Calculations on interstitial O in wurtzite GaN in P63mc (charge -2, C3v symmetry, further mode above the host's phonon bands: the highest of 2, largest on an N with 4 Ga as neighbours) with DFT (r2SCAN) yield a harmonic frequency of 855 cm-1. With rev-vdW-DF2, we obtain for the band of the C-H stretch of CH bonded to three Si (one mode per cell) at the reacting site after the step AsH3(g) → AsH2* + H* (at the two atoms of one dimer (bare Si and bare C)) on bare silicon (001) surface with a 2×1 reconstruction (lateral cell size 2.4 nm²) (remark: the product may have lower forms) a harmonic vibrational frequency of 2923 cm-1.